Computed values

- OsRhAl2 [Fm-3m], (110) surface, 4.2 Å film: GGA-PBE DOS near EF (about ±0.2 eV) 1.157 states/eV per atom